First-principles data

Sr4Hf3TiO11 (space group Pm, #6) by r2SCAN meta-GGA → density of states within about 0.4 eV of the Fermi level 0.153 states/eV per atom
Ba3Cu6SiGe2 (space group C2/m, #12), +0.75% biaxial strain in the (001) plane by HSE06 hybrid DFT → density of states within about 0.4 eV of the Fermi level 0.298 states/eV per atom, mean in-plane stress, positive in tension 1.161 GPa